wurtzite GaN (P63mc), Pd on Ga's site, charge -1, spin 1, about Cs symmetry, nucleus: Ga with 4 N at 1.91 to 1.97 Å, 3.2 Å from the atom with the most spin, mean of 2 alike by DD-PBE0 on HSE06 geometries (remark: the isotropic part lacks core polarization) -> A_iso(⁶⁹Ga) -13.8 MHz, axial hyperfine coupling constant b of ⁶⁹Ga (with A∥ = a + 2b) -0.59 MHz